Relaxed structures from a DFT study of Ge on Zn's site in ZnTe (F-43m)

They can include metastable forms and reference structures, such as a clean host or a free molecule. Learned potentials proposed many of the starting structures, and made any amorphous part.

A periodic cell (GeTe108Zn107, charge +1, net moment 1 μB), relaxed in HSE06:
216
Lattice="0 0 18.3418 0 18.3418 0 -18.3418 0 0" pbc="T T T"
Zn -6.123 0.001 -0.001
Zn -3.058 3.066 -0.001
Zn -15.283 9.161 -0.001
Zn -12.218 12.226 -0.001
Te -16.811 1.543 1.528
Te -10.697 1.531 1.529
Te -4.591 1.534 1.524
Te -13.753 4.587 1.529
Te -7.643 4.586 1.528
Te -1.529 4.589 1.528
Te -16.811 7.638 1.528
Te -10.697 7.64 1.528
Te -4.587 7.64 1.529
Te -13.75 10.692 1.524
Te -7.644 10.696 1.529
Te -1.529 10.684 1.528
Te -16.757 13.7 1.47
Te -10.695 13.754 1.528
Te -4.6 13.754 1.528
Te -13.741 16.814 1.528
Te -7.646 16.814 1.528
Te -1.581 16.866 1.476
Zn -15.242 0.042 3.017
Zn -3.099 12.185 3.017
Zn -9.171 0.004 3.057
Zn -3.096 0.039 3.098
Zn -12.22 3.064 3.055
Zn -6.121 3.064 3.061
Zn 0 3.076 3.057
Zn -15.28 6.114 3.057
Zn -9.17 6.113 3.058
Zn -3.061 6.114 3.057
Zn -12.22 9.163 3.061
Zn -6.121 9.163 3.055
Zn 0 9.152 3.057
Zn -15.245 12.188 3.096
Zn -9.171 12.223 3.057
Ge -18.34 15.282 3.06
Zn -12.208 15.284 3.057
Zn -6.133 15.285 3.057
Te -13.748 1.535 4.592
Te -7.644 1.531 4.586
Te -1.529 1.543 4.587
Te -16.811 4.589 4.587
Te -10.697 4.587 4.588
Te -4.587 4.587 4.586
Te -13.753 7.64 4.586
Te -7.644 7.64 4.587
Te -1.529 7.638 4.587
Te -16.812 10.685 4.587
Te -10.697 10.696 4.586
Te -4.592 10.691 4.592
Te -1.588 13.699 4.642
Te -13.742 13.755 4.587
Te -7.646 13.754 4.587
Te -10.695 16.814 4.587
Te -4.6 16.814 4.588
Te -16.756 16.872 4.642
Zn -12.218 0.001 6.116
Zn -6.127 0.01 6.125
Zn -15.283 3.066 6.116
Zn -9.171 3.06 6.117
Zn -3.067 3.069 6.125
Zn -12.225 6.113 6.117
Zn -6.117 6.114 6.117
Zn 0 6.114 6.119
Zn -15.274 9.158 6.124
Zn -9.17 9.167 6.117
Zn -3.058 9.161 6.116
Zn -12.215 12.217 6.124
Zn -6.123 12.226 6.116
Zn -9.171 15.284 6.119
Zn -0.039 0.041 6.155
Zn -18.303 12.188 6.153
Zn -15.246 15.246 6.153
Zn -3.099 15.324 6.156
Te -16.807 1.535 7.65
Te -10.698 1.529 7.644
Te -4.587 1.53 7.645
Te -13.754 4.586 7.644
Te -7.642 4.585 7.644
Te -1.528 4.587 7.646
Te -16.813 7.64 7.645
Te -10.698 7.641 7.644
Te -4.586 7.641 7.644
Te -13.754 10.697 7.645
Te -7.643 10.697 7.644
Te -1.533 10.692 7.649
Te -10.697 13.756 7.645
Te -13.749 16.818 7.649
Te -7.644 16.813 7.646
Te -4.592 13.75 7.65
Te -16.812 13.755 7.657
Te -1.529 16.814 7.658
Zn -15.283 0.001 9.18
Zn -9.171 0.002 9.174
Zn -3.067 0.01 9.184
Zn -12.226 3.058 9.173
Zn -6.117 3.06 9.175
Zn -0.002 3.064 9.179
Zn -15.282 6.113 9.174
Zn -9.171 6.113 9.173
Zn -3.059 6.114 9.174
Zn -18.338 9.163 9.179
Zn -12.224 9.167 9.175
Zn -6.115 9.169 9.173
Zn -15.274 12.217 9.183
Zn -9.17 12.225 9.174
Zn -3.058 12.226 9.181
Zn -12.22 15.281 9.179
Zn -6.121 15.287 9.179
Zn 0 15.284 9.19
Te -13.754 1.529 10.701
Te -7.642 1.529 10.701
Te -1.528 1.53 10.702
Te -16.811 4.587 10.701
Te -10.698 4.585 10.7
Te -4.586 4.585 10.701
Te -13.755 7.641 10.701
Te -7.642 7.641 10.7
Te -1.529 7.64 10.701
Te -16.813 10.696 10.702
Te -10.698 10.698 10.701
Te -4.586 10.697 10.701
Te -13.753 13.755 10.702
Te -7.644 13.754 10.702
Te -1.529 13.754 10.704
Te -16.811 16.814 10.704
Te -10.697 16.814 10.701
Te -4.587 16.813 10.702
Zn -12.224 0.002 12.228
Zn -6.116 0.002 12.229
Zn 0 0.004 12.228
Zn -15.282 3.06 12.227
Zn -9.17 3.058 12.228
Zn -3.059 3.059 12.229
Zn -12.226 6.114 12.228
Zn -6.115 6.113 12.228
Zn 0.001 6.113 12.228
Zn -15.282 9.168 12.229
Zn -9.171 9.169 12.228
Zn -3.059 9.167 12.228
Zn -12.225 12.225 12.229
Zn -6.117 12.225 12.228
Zn 0 12.223 12.228
Zn -15.28 15.284 12.228
Zn -9.17 15.284 12.228
Zn -3.061 15.284 12.228
Te -16.813 1.531 13.754
Te -10.698 1.529 13.756
Te -4.586 1.529 13.756
Te -13.755 4.585 13.756
Te -7.642 4.585 13.757
Te -1.529 4.586 13.756
Te -16.811 7.64 13.755
Te -10.698 7.641 13.757
Te -4.586 7.641 13.756
Te -13.754 10.697 13.756
Te -7.642 10.698 13.756
Te -1.528 10.696 13.755
Te -16.811 13.754 13.753
Te -10.697 13.754 13.755
Te -4.588 13.756 13.755
Te -13.753 16.813 13.755
Te -7.643 16.814 13.756
Te -1.529 16.814 13.753
Zn -15.274 0.01 15.272
Zn -9.17 0.002 15.282
Zn -3.058 0.001 15.276
Zn -18.338 3.064 15.278
Zn -12.224 3.06 15.281
Zn -6.115 3.058 15.283
Zn -15.282 6.114 15.282
Zn -9.17 6.114 15.283
Zn -3.059 6.113 15.282
Zn -12.226 9.169 15.284
Zn -6.117 9.167 15.282
Zn -0.002 9.163 15.278
Zn -15.283 12.226 15.276
Zn -9.171 12.225 15.282
Zn -3.067 12.217 15.272
Zn -12.22 15.287 15.277
Zn -6.121 15.281 15.278
Zn 0 15.284 15.266
Te -13.754 1.53 16.812
Te -7.642 1.529 16.813
Te -1.533 1.534 16.808
Te -16.813 4.587 16.811
Te -10.698 4.585 16.813
Te -4.586 4.585 16.813
Te -13.754 7.641 16.813
Te -7.642 7.641 16.813
Te -1.528 7.64 16.811
Te -16.807 10.692 16.807
Te -10.698 10.697 16.813
Te -4.587 10.697 16.812
Te -13.749 13.75 16.807
Te -7.644 13.756 16.811
Te -1.529 13.754 16.799
Te -16.811 16.814 16.798
Te -10.697 16.813 16.811
Te -4.591 16.818 16.808
Zn -18.301 0.039 18.302
Zn -12.215 0.01 18.332
Zn -15.274 3.07 18.331
Zn -9.17 3.06 18.34
Zn -12.224 6.114 18.34
Zn -6.116 6.113 18.34
Zn 0 6.114 18.337
Zn -9.171 9.167 18.34
Zn -3.067 9.158 18.332
Zn -6.127 12.217 18.332
Zn -0.04 12.186 18.301
Zn -3.097 15.243 18.302
Zn -15.243 15.325 18.3
Zn -9.171 15.284 18.337
